{"formula": "Al7P4As3", "sg": "R3m", "xc": "vdW-DF-C09", "effective mass of electrons [m_0]": 0.34}
{"formula": "Cd3MnTe4", "sg": "R3m", "xc": "GGA-PBEsol", "effective mass of electrons [m_0]": 0.05}
{"formula": "C27H22N2O", "sg": "P-1", "case": "at 1 GPa", "xc": "DFT-LDA", "effective mass of electrons [m_0]": 2.14}
{"formula": "C2Cl4N3P", "sg": "Cmcm", "case": "-3% uniaxial strain along [001]", "xc": "mTASK", "remark": "doubtful", "effective mass of electrons [m_0]": 6.49}